When the gas-phase reaction SiMe3(OEt) + NH3 → SiMe3(NH2) + EtOH is calculated with PBE0-D3(BJ) (remark: not checked against measurements), the reaction enthalpy at 298 K is 48.1 kJ/mol and the reaction entropy at 298 K and 1 bar is 23 J/(mol K).
When iodoethane adsorbed on pristine Mo(110) (1.12 nm² supercell, gas pressure 10 Pa) is calculated with transition-state theory on rev-vdW-DF2//r²SCAN+rVV10 (remark: this method missed its lab check on desorption), the log10(θ) at adsorption-desorption equilibrium for the intact molecule, 250 °C, reactions ignored is -0.1.
When a C atom (in C4F5; bonded to 2 C and F; C-C 1.35 to 1.43 Å, C-F 1.36 Å) of reacted hexafluorobutadiene (split into C4F5 (on N) and F (on Si)) on amorphous Si3N4 slab terminated by NH2 (4.3 nm⁻²) and NH (4.3 nm⁻²) (surface coverage 0.86 nm⁻²) is calculated with PBEsol ΔSCF on r²SCAN+rVV10 geometries (remark: its lab check passed, but had no case like this; one small patch, and a learned potential made the glass; the surface is metastable, as it has a lower form; other products may be lower), the E_B(C 1s) (adsorbate-free surface E_vac = 0, calibrated to one experimental line) is 290.53 eV.
We ran harmonic transition-state theory on r²SCAN+rVV10//rev-vdW-DF2 on the reaction Ti(CH3)2Cp2* → Ti(cyclo[CCHCHCHCH])(CH3)2(Cp)* + H* on Si-terminated C49-TiSi2(021) (axes a < c < b) (remark: the same calculation in rev-vdW-DF2 missed its lab check on barriers; the barrier may be far too high, as the path may not begin at the reactant's lowest pose) and found that its base-10 logarithm of the forward reaction rate constant in s⁻¹ at 200 °C is -1.7, its base-10 logarithm of the forward reaction rate constant in s⁻¹ at 300 °C is 1.0, its base-10 logarithm of the forward reaction rate constant in s⁻¹ at 400 °C is 2.9, its log10 of the backward rate constant in site⁻¹ s⁻¹ at 300 °C and unit coverages is -1.5 and its log10 of the reactive sticking probability at 300 °C is -5.4.
When the gas-phase dissociative ionization e⁻ + TMDSO → (CH3)2SiHOSi(CH3)2 + H⁺ + 2 e⁻ (parent molecule: 1,1,3,3-tetramethyldisiloxane) is calculated with ωB97M-V//ωB97X-D3(BJ) (remark: not checked against measurements), the 0 K thermochemical threshold energy is 17.52 eV.
When the reaction N2* → 2 N* on Co/Si-terminated CoSi(100) precovered with 15.4 Si per nm² (A = 1.17 nm²) is calculated with harmonic transition-state theory on rev-vdW-DF2 (remark: this method missed its lab check on clean surfaces' barriers; the surface itself rearranges), the base-10 logarithm of the forward reaction rate constant in s⁻¹ at 200 °C is 1.3, the base-10 logarithm of the forward reaction rate constant in s⁻¹ at 300 °C is 2.6, the base-10 logarithm of the forward reaction rate constant in s⁻¹ at 400 °C is 3.5, the log10 of the backward rate constant in site⁻¹ s⁻¹ at 300 °C and unit coverages is -16.1 and the log10 of the reactive sticking probability at 300 °C is -9.5.
When the reaction O-H* + Ru(tmm)(CO)3 → O-Ru(CO)3(tmm·H)* (Ru(tmm)(CO)3 = tricarbonyl(trimethylenemethane)ruthenium) at a full inhibitor layer of (dimethylamino)trimethylsilane (bound by SiMe3(NMe2) + H* → SiC3H9* + C2H7N; 2.5 per nm²) on disordered RuO2 layer on Ru(0001), with 3.8 OH per nm² (a model of ruthenium's native oxide) (1.57 nm² cell, gas at 10 Pa) is calculated with transition-state theory on r²SCAN+rVV10 (remark: not checked against measurements; a surface atom is drawn up, over an unknown barrier; from a constrained structure, not a true saddle; one patch of a glass that a learned potential made; the product can fall back, so it assumes a further step that takes 1 s; the true top may be higher; with estimated vibrations), the log10 of the net rate per site in s⁻¹ at 150 °C, for this reaction in the absence of competing ones is -25.1, the log10 of the net rate per site in s⁻¹ at 250 °C, for this reaction in the absence of competing ones is -23.0 and the log10 of the net rate per site in s⁻¹ at 350 °C, for this reaction in the absence of competing ones is -21.6.
We ran r²SCAN+rVV10//rev-vdW-DF2 on Al(CH3)* on Ru(10-11) (A = 0.93 nm²) (remark: not checked against measurements; at best metastable in rev-vdW-DF2; a forced packing, past saturation) and found that its adsorbate formation energy averaged over the layer, 11.9 nm⁻², with chemical potentials set by Al(s), CH4(g) and H2(g) is -0.77 eV and its adsorbate formation energy averaged over the layer, 13.0 nm⁻², with chemical potentials set by Al(s), CH4(g) and H2(g) is -0.49 eV.
When an adlayer of NO on Si-terminated IrSi(011) (axes b < a < c) (A = 1.57 nm²) is calculated with rev-vdW-DF2 (remark: not checked against measurements), the average E_ads at 0.6 adsorbates/nm², negative for exothermic adsorption is -1.57 eV, the average E_ads at 2.5 adsorbates/nm², negative for exothermic adsorption is -1.66 eV and the average E_ads at 3.8 adsorbates/nm², negative for exothermic adsorption is -1.69 eV.
When polar orthorhombic (Pca21) HfO2 with Y on 6.25% of the cation sites and compensating vacancies on 1.56% of the O sites, with the dopants filling adjacent cation planes in turn, normal to the polar phase's b axis (stress-free, Hf30Y2O63 cell, lowest unconstrained path found for polarization reversal in 32 formula units) is calculated with DFT (PBEsol) (remark: not checked against measurements), the ΔE_sw (switching barrier) is 48.0 meV per formula unit.
We ran LAK on r²SCAN geometries on an O atom (bonded to 2 In and 2 Zn; 2.74 Å from the defect) at an O vacancy holding one H (charge +1; as H on metal; the missing O was bonded to 1 In and 3 Zn; nearest metals Zn at 1.9 Å, Zn at 2.0 Å, Zn at 2.2 Å, In at 2.4 Å and Zn at 3.0 Å) in amorphous indium-zinc oxide (1:1 In:Zn) (remark: such values missed their lab check; a learned potential made the glass; the sign means little, as η is near 1) and found that its C_Q(¹⁷O) is 2.42 MHz.
We ran DFT (PBEsol) on Sc-doped layered hexagonal GaN (25% of cation sites, layers held flat) (Ga36Sc12N48 SQS supercell, one configuration, coherent with wurtzite (0001) at +2% biaxial strain) (remark: not checked against measurements) and found that its a-axis length is 3.334 Å and its lattice parameter c is 4.727 Å.